Computed values

| Formula | Case | Functional | Remark | log10 of the equilibrium fractional coverage by the intact molecule at 400 °C, ignoring reactions |
|---|---|---|---|---|
| a-SiO₂ slab with 4.1 surface OH per nm² | MoO2Cl2 adsorbed on a full inhibitor layer of dichlorodimethylsilane (bound by SiMe2Cl2 + H* → SiC2H6Cl* + HCl; 2.8 per nm²), 1.45 nm² cell, gas at 10 Pa | transition-state theory on HSE06-D3(BJ)//r²SCAN+rVV10 | not checked against measurements; one patch of a glass that a learned potential made; the slab has a lower form; with estimated vibrations | -9.1 |